Simulation summary

According to r2SCAN+rVV10, against HSE06's band edges, Li on Mg's site in Mg2CdTe3 (Pnnm) has a defect's acceptor level, above the valence-band top of 0.63 eV and a defect's deepest level, from the nearer band edge of 0.63 eV.

According to r2SCAN, against HSE06's band edges, interstitial H in Li2Cd29Sn2Te32 (P-4m2) has a defect's acceptor level, above the valence-band top of 0.64 eV, a defect's deepest level, from the nearer band edge of 0.41 eV and a formation energy of interstitial H⁺ at the valence-band top of 1.03 eV.

At the r2SCAN, against HSE06's band edges level, N_O in Ag3In2(PO4)3 (Ia-3d) shows a defect's acceptor level, above the valence-band top of 2.16 eV and a depth of N's deepest level of 1.44 eV.

At the r2SCAN+rVV10, against HSE06's band edges level, N_O in Sn2Ta2O7 (P2/c) shows a defect's acceptor level, above the valence-band top of 0.83 eV and a defect's deepest level, from the nearer band edge of 0.83 eV.

According to a hydrogen-like model (on r2SCAN+rVV10's band mass), V_In in InAlSi2Se4S2 (I4/mcm) (remark: a hydrogen-like estimate) has a defect's acceptor level, above the valence-band top of 0.05 eV and a defect's deepest level, from the nearer band edge of 0.05 eV.

According to r2SCAN, against HSE06's band edges, Ca on La's site in CsLaCdTe3 (Cmcm) has a defect's acceptor level, above the valence-band top of 0.54 eV and a defect's deepest level, from the nearer band edge of 0.54 eV.

According to a hydrogen-like model (on r2SCAN+rVV10's band mass), Zn on Ga's site in In2Ga7AlAs10 (P1) (remark: a hydrogen-like estimate) has a defect's acceptor level, above the valence-band top of 0.04 eV and a defect's deepest level, from the nearer band edge of 0.04 eV.

At the a hydrogen-like model (on r2SCAN+rVV10's band mass) level, H_i in chalcopyrite CuBTe2 (remark: a hydrogen-like estimate) shows a defect's acceptor level, above the valence-band top of 0.03 eV and a defect's deepest level, from the nearer band edge of 0.03 eV.

According to r2SCAN, against HSE06's band edges, Zn_In in In3AlSeS5 (P3_1) has a defect's acceptor level, above the valence-band top of 1.27 eV and a defect's deepest level, from the nearer band edge of 1.27 eV.

According to r2SCAN, against HSE06's band edges, Rb on Sr's site in Sr2TeSe (R-3m) has a defect's acceptor level, above the valence-band top of 0.34 eV and a defect's deepest level, from the nearer band edge of 0.34 eV.

At the r2SCAN, against HSE06's band edges level, N on O's site in GeB4O7 (Pmn21) shows a defect's acceptor level, above the valence-band top of 1.81 eV and a depth of N's deepest level of 1.81 eV.

At the r2SCAN+rVV10, against HSE06's band edges level, Mn_Fe in FeSi15H14 (P1) (remark: relaxed again to a c axis 6% shorter than its try's) shows a defect's acceptor level, above the valence-band top of 0.55 eV, a defect's deepest level, from the nearer band edge of 0.55 eV, a peak energy of the acceptor's emission of 0.66 eV and a defect's classical barrier to capture of 0.19 eV.

At the r2SCAN, against HSE06's band edges level, B on Si's site in BaSnSi5N8 (Pmn21) shows a defect's acceptor level, above the valence-band top of 0.72 eV and a defect's deepest level, from the nearer band edge of 0.72 eV.

At the r2SCAN, against HSE06's band edges level, N on O's site in HfOSe (P213) shows a defect's acceptor level, above the valence-band top of 0.56 eV, a defect's deepest level, from the nearer band edge of 0.56 eV, a peak energy of the acceptor's emission of 2.43 eV and a defect's classical barrier to capture of 3.55 eV.

According to r2SCAN, against HSE06's band edges, Na on Sr's site in Sr2GaSbO6 (I4/m) has a defect's acceptor level, above the valence-band top of 0.68 eV and a defect's deepest level, from the nearer band edge of 0.68 eV.

According to r2SCAN, against HSE06's band edges, Sr on Bi's site in BiSiBO5 (P31) has a defect's acceptor level, above the valence-band top of 1.09 eV and a defect's deepest level, from the nearer band edge of 1.09 eV.

According to r2SCAN, against HSE06's band edges, Li_Mg in Mg3B2N4 (Ccce) has a defect's acceptor level, above the valence-band top of 1.85 eV and a defect's deepest level, from the nearer band edge of 1.85 eV.

According to r2SCAN+rVV10, against HSE06's band edges, H_i in Mg2Be6Te7Se (P-4m2) has a defect's acceptor level, above the valence-band top of 0.49 eV, a defect's deepest level, from the nearer band edge of 0.49 eV and a formation energy of interstitial H⁺ at the valence-band top of 1.39 eV.

At the r2SCAN, against HSE06's band edges level, Sb_Te in lanthanum oxytelluride (I4/mmm) shows a defect's acceptor level, above the valence-band top of 0.97 eV, a defect's deepest level, from the nearer band edge of 0.97 eV, a peak of the defect's emission of 1.38 eV and a defect's classical barrier to capture of 1.12 eV.

At the r2SCAN+rVV10, against HSE06's band edges level, Ag_Cd in LiMg2CdAlS5 (Cc) shows a defect's acceptor level, above the valence-band top of 1.14 eV, a defect's deepest level, from the nearer band edge of 1.14 eV, a peak energy of the acceptor's emission of 2.22 eV and a defect's classical barrier to capture of 3.01 eV.

According to r2SCAN+rVV10, against HSE06's band edges, H_i in Cs2MnAl(CN)6 (Fm-3m) has a defect's acceptor level, above the valence-band top of 1.89 eV, a defect's deepest level, from the nearer band edge of 1.89 eV and a formation energy of interstitial H⁺ at the valence-band top of 0.98 eV.

At the r2SCAN+rVV10, against HSE06's band edges level, Pd_Ag in Ag3ScSb2S6 (R3) shows a defect's acceptor level, above the valence-band top of 0.20 eV, a defect's deepest level, from the nearer band edge of 0.20 eV, a peak energy of the acceptor's emission of 1.49 eV and a defect's classical barrier to capture of 3.14 eV.

According to r2SCAN, against HSE06's band edges, Sr_La in La4Mg3O9 (Cmc2_1) has a defect's acceptor level, above the valence-band top of 0.85 eV and a defect's deepest level, from the nearer band edge of 0.85 eV.

According to r2SCAN, against HSE06's band edges, Rb_Sr in SrMgSbI (P3m1) has a defect's acceptor level, above the valence-band top of 0.37 eV and a defect's deepest level, from the nearer band edge of 0.37 eV.

At the r2SCAN, against HSE06's band edges level, interstitial H in AgCu3I4 (Pmn21) shows a defect's acceptor level, above the valence-band top of 1.11 eV, a defect's deepest level, from the nearer band edge of 1.11 eV and a formation energy of interstitial H⁺ at the valence-band top of 1.52 eV.

According to r2SCAN+rVV10, against HSE06's band edges, Se_Br in LiMgTeBr (Pca2_1) has a defect's acceptor level, above the valence-band top of 1.20 eV, a defect's deepest level, from the nearer band edge of 1.20 eV, a peak energy of the acceptor's emission of 1.75 eV and a defect's classical barrier to capture of 0.96 eV.

According to r2SCAN, against HSE06's band edges, Ge_As in CsAlAs2S5 (P1) has a defect's acceptor level, above the valence-band top of 1.53 eV and a defect's deepest level, from the nearer band edge of 1.28 eV.

According to r2SCAN, against HSE06's band edges, As_Se in CuBe2AlSe4 (I-4) has a defect's acceptor level, above the valence-band top of 1.11 eV, a defect's deepest level, from the nearer band edge of 1.11 eV, a peak energy of the acceptor's emission of 1.67 eV and a defect's classical barrier to capture of 2.97 eV.